Computed values

Calculations on Te on Ga's site in AgGaTe2 in I-42d (in the growth that favours it most) with r²SCAN+rVV10 with HSE06 band edges yield a formation energy (EF = Eg/2) of 1.57 eV.

With DD-RSH-CAM, we obtain for Bi_Si in low quartz (O2Si) an E_ZPL (electron capture, initial charge 0) of 5.47 eV, a reorganisation energy λ for electron capture by a centre of charge 0 of 1.35 eV, a ⟨ħω⟩ (e⁻ capture, initial q = 0) of 96 meV, a classical activation energy for non-radiative electron capture by a centre of charge 0 of 3.14 eV, a peak emission energy Eem for electron capture at charge 0 (if radiative) of 4.12 eV and a luminescence band width at 300 K for capture of an electron by the defect with charge 0 of 0.87 eV.

With r²SCAN+rVV10 with HSE06 band edges, we obtain for Te_i in defect chalcopyrite Al2CdTe4 in I-4 (remark: further charges may be stable) an E_ZPL (electron capture, initial charge +1) of 1.88 eV, a reorganisation energy λ for electron capture by a centre of charge +1 of 0.39 eV, a ⟨ħω⟩ (e⁻ capture, initial q = +1) of 18 meV, a lower bound on the Huang–Rhys factor S for electron capture in charge state +1 of 21.4, a classical activation energy for non-radiative electron capture by a centre of charge +1 of 1.43 eV and a peak emission energy Eem for electron capture at charge +1 (if radiative) of 1.49 eV.

With HSE06, we obtain for the (010) surface of LaV3O9 in P21/m (ending in O over V, from the bulk band edges) an E_vac − E_CBM of 4.6 eV.